Computed values

r2SCAN gives GdRa₂SbO₆ in Fm-3m a per-atom electron population of the occupied Sb(5p) states of 1.1, a normalized first moment of the occupied Sb 5p projected density of states about the VBM of -3.89 eV, a per-atom electron population of the occupied O(2p) states of 5.1 and a normalized first moment of the occupied O 2p projected density of states about the VBM of -1.53 eV.
r2SCAN+rVV10 gives CsNaIn2I4 in P2/m a mean Bader effective charge QB of Cs of 0.78 e, a mean Bader effective charge QB of Na of 0.89 e, a mean Bader effective charge QB of In of 0.64 e and a mean Bader effective charge QB of I of -0.74 e.
r2SCAN+rVV10 shifted to the HSE06 gap gives RbLiZnBr4 in P21/m a direct absorption onset at α = 1 μm⁻¹ of 4.89 eV, a computed offset of the absorption onset above the band gap of 0.13 eV, a direct absorption onset at α = 10 μm⁻¹ of 5.76 eV, an α_direct at λ = 589 nm of 0.00 per μm and a η_max of an ideal 0.5 μm thick solar cell (direct transitions only) of 0.0 %.
r2SCAN predicts that ZnAuBa in P-6m2 has a ΔHf of -0.6 eV/atom.
r2SCAN predicts that Mg2NiIr3Ge4 in P-4m2 has a width of the hyperbolic region of 0.00 eV and a mean imaginary dielectric constant ε₂ due to interband transitions at wavelengths of 800 to 2500 nm of 45.
r2SCAN+U gives Mg2FeNb2O8 in C2/c a NN Nb–O separation of 1.83 Å, a NN Mg–O separation of 1.99 Å and a NN Fe–O separation of 2.05 Å.
r2SCAN+SOC predicts that AgLiSe in Pmn2₁ has a valence-band spin splitting of 0.00 meV, a VB spin-splitting coefficient α of 0.16 eV Å, a spin splitting of the conduction band of 0.00 meV and a spin-splitting parameter α of the conduction band of 0.05 eV Å.
r2SCAN+U gives WTaCaO₆ in P4₂nm a K0 of 187 GPa.
r2SCAN gives Sn₂Al₃AuLa₃ in P-62m a ΔHf of -0.7 eV/atom.
r2SCAN+U shifted to the HSE06 gap predicts that FeMnLi₄O₆ in C2 has a n(0) of 2.35, an ion-clamped dielectric constant of 5.51, a refractive index at a wavelength of 589 nm of 2.05, a static electronic birefringence of 0.305, a refractive-index anisotropy at 589 nm of 0.925 and a direct absorption onset at α = 1 μm⁻¹ of 1.91 eV.
r2SCAN gives MnPt6Al in P4/mmm a wavelength at the reflectance minimum of 520 nm and a R at the reflectance dip of 57 %.
r2SCAN gives Ir₄NiCa₂P₃ in P-4m2 a magnitude of the Ni quadrupole coupling constant of 5.15 MHz and a highest nuclear quadrupole resonance frequency of nickel of 2.57 MHz.